Computed values

| formula | symmetry | theory | result |
|---|---|---|---|
| tetragonal As4BeCdSn2 | I-4 | r2SCAN+rVV10 and r2SCAN | elastic modulus c16 -0.2 GPa |
| KGeON | Pca21 | r²SCAN | elastic modulus c11 151 GPa; elastic modulus c12 56.6 GPa; elastic modulus c13 38.2 GPa; elastic modulus c22 116 GPa; elastic modulus c23 46.0 GPa; elastic modulus c33 207 GPa |
| monoclinic Al4CuInSe8 | C2 | r²SCAN | elastic modulus c44 35.3 GPa; elastic modulus c55 16.3 GPa; elastic modulus c66 35.3 GPa; elastic modulus c15 0.9 GPa; elastic modulus c25 -0.1 GPa; elastic modulus c35 -1.1 GPa |
| Ca2GeB2O7 | P-421m | r²SCAN | elastic modulus c11 283 GPa; elastic modulus c12 109 GPa; elastic modulus c13 74.3 GPa; elastic modulus c33 236 GPa; elastic modulus c44 71.6 GPa; elastic modulus c66 100 GPa |
| monoclinic FeLaO6RuSr | Pc | r2SCAN+U and HSE06 | elastic modulus c11 272 GPa; elastic modulus c12 141 GPa; elastic modulus c13 141 GPa; elastic modulus c22 250 GPa; elastic modulus c23 114 GPa; elastic modulus c33 291 GPa |
| monoclinic ordered Bi2Te1.5Se1.5 | Cm | r2SCAN+rVV10 and r2SCAN | elastic modulus c11 32.5 GPa; elastic modulus c12 15.8 GPa; elastic modulus c13 19.9 GPa; elastic modulus c22 77.8 GPa; elastic modulus c23 22.6 GPa; elastic modulus c33 72.0 GPa |
| MgZnS2 | Cm | r²SCAN | elastic modulus c46 -1.0 GPa |
| smirnite (Bi2O5Te) | - | r2SCAN+rVV10 and r2SCAN | elastic modulus c44 39.8 GPa; elastic modulus c55 26.0 GPa; elastic modulus c66 30.5 GPa |
| γ-AlNaO2 | - | r²SCAN | elastic modulus c11 109 GPa; elastic modulus c12 51.5 GPa; elastic modulus c13 83.5 GPa; elastic modulus c33 169 GPa; elastic modulus c44 68.1 GPa; elastic modulus c66 41.6 GPa |
| orthorhombic O17Pb15Ti | Pmm2 | r2SCAN+rVV10 and r2SCAN | elastic modulus c44 25.5 GPa; elastic modulus c55 24.1 GPa; elastic modulus c66 64.5 GPa |
| cubic GeIrV | F-43m | r²SCAN | elastic modulus c11 277 GPa; elastic modulus c12 169 GPa; elastic modulus c44 91.3 GPa |
| Sr-hardystonite (O7Si2Sr2Zn) | - | r²SCAN | elastic modulus c11 164 GPa; elastic modulus c12 78.9 GPa; elastic modulus c13 61.5 GPa; elastic modulus c33 153 GPa; elastic modulus c44 43.5 GPa; elastic modulus c66 57.3 GPa |
| monoclinic ordered Mg0.5Cd0.5S | Cm | r²SCAN | elastic modulus c11 96.6 GPa; elastic modulus c12 39.0 GPa; elastic modulus c13 44.8 GPa; elastic modulus c22 92.1 GPa; elastic modulus c23 50.1 GPa; elastic modulus c33 84.3 GPa |
| rhombohedral AlAsSeZn | R3m | r²SCAN | elastic modulus c11 128 GPa; elastic modulus c12 44.7 GPa; elastic modulus c13 36.9 GPa; elastic modulus c33 138 GPa; elastic modulus c44 32.8 GPa; elastic modulus c14 -11.8 GPa |
| orthorhombic Cu3S2TaTe2 | Cmm2 | r²SCAN | elastic modulus c11 97.5 GPa; elastic modulus c12 21.9 GPa; elastic modulus c13 20.5 GPa; elastic modulus c22 68.8 GPa; elastic modulus c23 16.2 GPa; elastic modulus c33 75.7 GPa |
| rhombohedral MgSe | R3m | r2SCAN+rVV10 and r2SCAN | elastic modulus c11 75.9 GPa; elastic modulus c12 42.5 GPa; elastic modulus c13 35.4 GPa; elastic modulus c33 80.1 GPa; elastic modulus c44 15.1 GPa; elastic modulus c14 2.6 GPa |
| monoclinic AsGePZn | Cc | r²SCAN | elastic modulus c46 -0.3 GPa |
| Au2O3 | Fdd2 | r²SCAN | elastic modulus c11 212 GPa; elastic modulus c12 79.6 GPa; elastic modulus c13 87.6 GPa; elastic modulus c22 237 GPa; elastic modulus c23 77.1 GPa; elastic modulus c33 94.6 GPa |
| orthorhombic B3ClO9Sr5 | C222_1 | r²SCAN | elastic modulus c11 171 GPa; elastic modulus c12 47.6 GPa; elastic modulus c13 59.4 GPa; elastic modulus c22 110 GPa; elastic modulus c23 55.4 GPa; elastic modulus c33 126 GPa |
| orthorhombic CdMg2S3 | Fdd2 | r²SCAN | elastic modulus c11 93.0 GPa; elastic modulus c12 33.9 GPa; elastic modulus c13 52.8 GPa; elastic modulus c22 93.1 GPa; elastic modulus c23 52.7 GPa; elastic modulus c33 74.4 GPa |
| tetragonal In2SiTe | I-42d | r2SCAN+rVV10 and r2SCAN | elastic modulus c11 67.0 GPa; elastic modulus c12 39.5 GPa; elastic modulus c13 38.3 GPa; elastic modulus c33 70.1 GPa; elastic modulus c44 29.1 GPa; elastic modulus c66 29.7 GPa |
| orthorhombic Cu3Se2Te2V | Cmm2 | r²SCAN | elastic modulus c44 20.4 GPa; elastic modulus c55 19.4 GPa; elastic modulus c66 24.1 GPa |
| rhombohedral Hf2Ru3Sb2 | R3m | r²SCAN | elastic modulus c11 322 GPa; elastic modulus c12 126 GPa; elastic modulus c13 124 GPa; elastic modulus c33 301 GPa; elastic modulus c44 91.7 GPa; elastic modulus c14 4.5 GPa |
| VO2F | Cc | r²SCAN | elastic modulus c46 -29.3 GPa |